DFT results

Task: estimate the strained cells' stresses (r2SCAN+rVV10) result for Sr3P2 (space group I-42d).
Answer: P-wave modulus M as provided to AMSET 70 GPa

Task: estimate the strained cells' stresses (r2SCAN+rVV10) result for BiTl2SbTe4 (space group P2/m).
Answer: P-wave modulus M as provided to AMSET 63 GPa

Q: What does strained cells' stresses (r2SCAN+rVV10) give for Mg4TeSe3 (space group Pmn2_1) (temperature: 900, bands: hse06, carriers: electrons, doping: 19)?
A: The P-wave modulus M as provided to AMSET is 68 GPa.

Q: What does strained cells' stresses (r2SCAN+rVV10) give for SnMgAsP (space group I2_12_12_1)?
A: The P-wave modulus M as provided to AMSET is 95 GPa.

Task: estimate the strained cells' stresses (r2SCAN+rVV10) result for Be3ZnTe4 (space group P-43m).
Answer: P-wave modulus M as provided to AMSET 108 GPa

Q: What does strained cells' stresses (r2SCAN+rVV10) give for ZnAs (space group Pbca)?
A: The P-wave modulus M as provided to AMSET is 136 GPa.

Task: estimate the strained cells' stresses (r2SCAN) result for GaZn2NaTe4 (space group I-42m).
Answer: P-wave modulus M as provided to AMSET 57 GPa

Task: estimate the strained cells' stresses (r2SCAN) result for HgMgTe2 (space group I-42d) (temperature: 600, bands: hse06, carriers: holes, doping: 19).
Answer: P-wave modulus M as provided to AMSET 56 GPa

Q: What does strained cells' stresses (r2SCAN) give for AlKH2 (space group Cmcm)?
A: The P-wave modulus M as provided to AMSET is 36 GPa.

Q: What does strained cells' stresses (r2SCAN) give for V2CaO6 (space group Pbcn)?
A: The P-wave modulus M as provided to AMSET is 182 GPa.

Task: estimate the strained cells' stresses (r2SCAN) result for chalcopyrite AlAgS2.
Answer: P-wave modulus M as provided to AMSET 97 GPa

Q: What does strained cells' stresses (r2SCAN+rVV10) give for ScYSe3 (space group Cmcm)?
A: The P-wave modulus M as provided to AMSET is 124 GPa.

Q: What does strained cells' stresses (r2SCAN+rVV10) give for BaKSb (space group P-62m)?
A: The P-wave modulus M as provided to AMSET is 44 GPa.

Q: What does strained cells' stresses (r2SCAN+rVV10) give for CdI2-type MgBr2 (space group P-3m1)?
A: The P-wave modulus M as provided to AMSET is 38 GPa.

Q: What does strained cells' stresses (r2SCAN+rVV10) give for Zn2Cd3TeSe4 (space group Imm2)?
A: The P-wave modulus M as provided to AMSET is 80 GPa.

Task: estimate the strained cells' stresses (r2SCAN+rVV10) result for rhombohedral C60 polymer (C) (space group R-3m).
Answer: P-wave modulus M as provided to AMSET 110 GPa

Q: What does strained cells' stresses (r2SCAN) give for AlGaCu2Te2S2 (space group C2)?
A: The P-wave modulus M as provided to AMSET is 108 GPa.

Q: What does strained cells' stresses (r2SCAN+D4) give for alpha-GeSe (space group Pnma)?
A: The P-wave modulus M as provided to AMSET is 52 GPa.

Task: estimate the strained cells' stresses (r2SCAN) result for beta-NaFeO2-type ZnGeN2.
Answer: P-wave modulus M as provided to AMSET 324 GPa

Q: What does strained cells' stresses (r2SCAN) give for CaCd2O3 (space group Immm)?
A: The P-wave modulus M as provided to AMSET is 219 GPa.

Q: What does strained cells' stresses (r2SCAN+rVV10) give for In2BeHg4Te8 (space group I-4m2)?
A: The P-wave modulus M as provided to AMSET is 59 GPa.

Task: estimate the strained cells' stresses (r2SCAN) result for BiAg2O3 (space group Pnn2).
Answer: P-wave modulus M as provided to AMSET 125 GPa

Q: What does strained cells' stresses (r2SCAN+rVV10) give for Al2TeSe2 (space group I41md)?
A: The P-wave modulus M as provided to AMSET is 55 GPa.

Task: estimate the strained cells' stresses (r2SCAN+rVV10) result for TaCuS3 (space group Pnma).
Answer: P-wave modulus M as provided to AMSET 94 GPa